crystal, case, method, solute-to-nearest-Si distance for the Ti solute [Å], solute-to-nearest-Mo distance for the Ti solute [Å], Q_Bader(Ti solute) [e], Hirshfeld magnetic moment of the Ti solute [μB], Voronoi cell volume of the Ti solute [Å³]
substitutional Ti on Mo sites at the (114)[1-10] symmetric tilt grain boundary of C11b-MoSi2, "site of lowest segregation energy, one solute atom per 0.81 nm²", r2SCAN, 2.55, 3.03, 1.26, 0.00, 14.4